Sc16TiGe15O56 in R-3m by r²SCAN => volume per atom 10 Å^3/atom
Ba4As3 in I-43d, (100) surface plane by r²SCAN => surface energy σ 0.3 J m-2
Sr3Cu2O5 in Immm, element: Cu by PBEsol+U+V (U and V by linear response) => largest atomic magnetic moment from PBEsol+U+V 0.59 μB
V2SnC MAX phase in P6_3/mmc by r²SCAN (remark: the magnetic order is undecided) => max. atomic moment 0.31 μB, magnetization 0.00 T, abs(P(E_F)) 0.00 %, FM stabilisation energy against the most favourable competing order -1 meV per magnetic atom
Y6Bi17VO36 in P1, (210) surface plane by r²SCAN (remark: perhaps lowered by a distortion) => surface energy σ 0.5 J m-2
Ga3SbTe3 in Cm, (010) surface plane by RPBE (remark: relaxed again to a volume 12% larger than its try's) => energy of hydrogen adsorption with the revised Perdew–Burke–Ernzerhof (RPBE) functional 0.60 eV
In24RhSi23O72 in C2 by HSE => computed band gap E_g 2.0 eV
Y2RhSi2 in C2/m by r²SCAN+rVV10 => G 74 GPa, Young's modulus 182 GPa
tungstenite (tungsten(IV) sulfide) in P6_3/mmc by r²SCAN+rVV10 => ΔE_f -0.9 eV atom⁻¹ [expt.: formation enthalpy = -259.4 kJ/mol (C7, 298.15 K)]
Sc5AsTe5 in C2/m by r²SCAN => G 39 GPa, Young's modulus 95 GPa
Ni2Sb3Te in Pm, (110) surface plane by r²SCAN => energy of hydrogen adsorption with the regularized-restored SCAN (r²SCAN) functional 0.06 eV, energy of adsorption of OOH (r²SCAN meta-GGA) 3.754 eV, difference in adsorption energy (H minus OOH) at the r2SCAN level -3.70 eV
CaPt3P in P4/nmm by r²SCAN => volume per atom 18 Å^3/atom